Computed values

Within MACE-MPA-0 (machine-learned potential), Ba<sub>2</sub>TiSnO<sub>6</sub> [#99] is found to have an average volume per atom of 14.0 Å3/atom.